Simulation summary

Ti5MoAu2 (P-4m2) | DFT (PBEsol) | lowest optical phonon at the zone centre (negative if imaginary) 95.71 cm⁻¹ | resistivity from phonons at 300 K (in the basal plane) 38.47 μΩ cm | resistivity from phonons at 300 K (along c) 72.09 μΩ cm | electron-phonon coupling constant λ 0.336 | electrons' mean free path at 300 K 4.054 nm
CdLi2MgP2 (P-4m2, no. 115) | DFT (PBEsol) | lowest optical phonon at the zone centre (negative if imaginary) 109.0 cm⁻¹ | mean lattice thermal conductivity at 300 K 3.912 W/(m K) | lattice thermal conductivity across the c axis at 300 K 4.187 W/(m K) | lattice thermal conductivity along the c axis at 300 K 3.362 W/(m K) | mean lattice thermal conductivity at 300 K with a single isotope of each element 3.980 W/(m K)
AlLi2 (Cmcm, no. 63) | hybrid DFT (HSE06) | lowest optical phonon at the zone centre (negative if imaginary) 119.8 cm⁻¹
CdMgTe2 (P-4m2, no. 115) | DFT (PBEsol) | lowest optical phonon at the zone centre (negative if imaginary) 33.29 cm⁻¹ | mean electronic relative permittivity 6.962 | long-wavelength refractive index (mean over directions) 2.639